First-principles data

compound, system, method, remark, "hydrogen binding energy with respect to interstitial H 4.7 Å into amorphous InGaZnO4 (positive = bound), Fermi level in the middle of the amorphous InGaZnO4 band gap [eV]"
N on O's site with added H near the interface of amorphous Al2O3 on amorphous InGaZnO4, 2.5 Å into the amorphous InGaZnO4 from interface 1, r2SCAN meta-GGA, one site in one model; includes a wider rearrangement of the stack; its depth differs with its charge; not checked against measurements, -0.10